Calculated properties

CuTe, sheet by rev-vdW-DF2 => density of states within about 0.4 eV of the Fermi level 0.369 states/eV per atom
Co3NiSi8 (space group Cmmm) by PBE => density of states within about 0.4 eV of the Fermi level 0.255 states/eV per atom
D022 VNi3 by r2SCAN => density of states within about 0.4 eV of the Fermi level 0.762 states/eV per atom
CuZnO2 (space group P3m1), nitrogen at the oxygen position (N_O) (site 3 of 6), sublattice concentration 1/18 by r2SCAN => density of states within about 0.4 eV of the Fermi level 0.728 states/eV per atom
Al7Mo (space group Pm-3), neutral interstitial hydrogen atom (H_i), calculated in a cell of 32 atoms by r2SCAN => density of states within about 0.4 eV of the Fermi level 0.256 states/eV per atom
C11b MoGe2, lead at the molybdenum position (Pb_Mo), +1% biaxial strain in the (001) plane, 1/9 doping by SCAN => density of states within about 0.4 eV of the Fermi level 0.296 states/eV per atom
orthorhombic Ni2Si, neutral missing silicon atom (V_Si), calculated in a cell of 24 atoms by PBEsol => density of states within about 0.4 eV of the Fermi level 0.482 states/eV per atom
Mg3ScAg4 (space group Im-3m) by PBEsol (remark: doubtful: the average over energy may be far from the value at the Fermi level itself, and can even change the other way) => density of states within about 0.4 eV of the Fermi level 0.589 states/eV per atom
CrW3C2N2 (space group Fmm2), neutral W vacancy (next to 4 C and 2 N), under -2.4% of biaxial strain in the (001) plane (on the ordered crystal's own axes), 24-atom cell by r2SCAN => density of states within about 0.4 eV of the Fermi level 0.242 states/eV per atom, spin polarisation near the Fermi level -0.44 %, net spin moment of the cell 2.127 μB, largest spin moment on one atom 1.247 μB
NiCuSb2 (space group P-3m1), neutral Cu-on-Ni antisite, 36-atom cell by PBEsol => density of states within about 0.4 eV of the Fermi level 0.390 states/eV per atom
LiPd4AgAl2 (space group R-3m), cadmium at the aluminum position (Cd_Al), doped with 25% cadmium by vdW-DF-cx (remark: doubtful) => density of states within about 0.4 eV of the Fermi level 0.345 states/eV per atom
Nb3MoS8 (space group R3m) by PBE+D3(BJ) (remark: doubtful) => density of states within about 0.4 eV of the Fermi level 0.566 states/eV per atom